- the gas-phase reaction TaCl(NH2)4 → Ta(NH2)4 + Cl: ωB97M(2)//PBE0-D3(BJ) DH_298 (bond dissociation enthalpy) 435.3 kJ/mol
- aqueous-phase conversion of [Ga(H₂O)₆]³⁺ to [Ga(C₂H₆O₂)(H₂O)₄]³⁺ by uptake of neutral C₂H₆O₂ and loss of 2 H₂O, ligand, in any protonation state: ethylene glycol: r2SCAN-D4/SMD//B3LYP-D4 with no outer waters (remark: the same calculation in ωB97M-V/SMD missed its lab check; the method's mean absolute error on like measurements is 8.8 log units) decadic logarithm of the complexation constant at 25 °C -1.0
- *SiH₂CH₃ → *SiHCH₃ + *H over Ru(0001): harmonic transition-state theory on rev-vdW-DF2 (remark: this method missed its lab check on barriers; a bond is so stretched that an adsorbate may be little more than its pieces) lg(k_fwd/s⁻¹) at 200 °C 11.5, lg(k_fwd/s⁻¹) at 300 °C 11.8, lg(k_fwd/s⁻¹) at 400 °C 12.0, log10 of the reverse rate constant in s⁻¹ at 300 °C, per site at unit coverages 10.7
- sigma-5 (310)[001] symmetric tilt grain boundary in fcc Rh with W impurity, one impurity atom per 0.91 nm²: RPBE (remark: only its sign in r2SCAN was checked against measurements) solute-induced change in the work of separation per solute atom in the Rice-Wang model, lowest-energy site on either fracture surface (negative = embrittling) -0.14 eV
- F-bearing a-HfO₂ + 3.3 HF(ads)/nm² in a rearranged geometry, surface area of 1.20 nm² per cell: r2SCAN+rVV10 (remark: a rebuilt layer, which a real surface needn't reach; from a provisional projection; one patch of a glass that a learned potential made) ⟨ICOHP⟩ of intact O–Hf back bonds, before modification, surface O sites taking up 1 added H -4.22 eV, average O-Hf back-bond ICOHP after surface modification (unbroken bonds, surface O with 1 added H) -3.68 eV
- CF precursor or reactant on a fluorinated α-Al₂O₃(0001) surface with 15.3 bridging fluorine atoms per nm², coverage 0.73 per nm², reacted: CF2 (with F from the surface, on Al): ωB97M-V//r2SCAN+rVV10 (remark: not checked against measurements; other products may be lower) reaction energy for chemisorption from the gas, with reaction at the surface (negative = exothermic) 0.10 eV
- displacement of 3 H₂O from aqueous [In(H₂O)₆]³⁺ by one C₄H₅NO₄²⁻ ion to form [In(C₄H₅NO₄)(H₂O)₃]⁺, ligand, in any protonation state: L-aspartate: r2SCAN-D4/SMD//B3LYP-D4 with 12 explicit outer waters (remark: the same calculation in ωB97M-V/SMD missed its lab check; the method's mean absolute error on like measurements is 1.9 log units) decadic logarithm of the complexation constant at 25 °C 13.1
- ordered Hf₀.₅Zr₀.₅O₂ [Pc], strontium on the hafnium site, ordered alloy, ground-state structure in each charge state: HSE06 (remark: not checked against measurements) defect level E(0/-2) − E_v, hydrostatic strain with ΔV/V₀ = -1.5% 1.199 eV, defect level E(0/-2) − E_v, hydrostatic strain with ΔV/V₀ = +1.5% 1.197 eV, Fermi level above E_V at which the stable charge state changes between 0 and -2, with -2% biaxial strain in the (001) plane 1.251 eV, Fermi level above E_V at which the stable charge state changes between 0 and -2, with +2% biaxial strain in the (001) plane 1.146 eV, thermodynamic transition level ε(0/-2) relative to the valence band maximum, uniaxial stress along [100] giving -1% strain 1.170 eV, thermodynamic transition level ε(0/-2) relative to the valence band maximum, uniaxial stress along [100] giving +1% strain 1.220 eV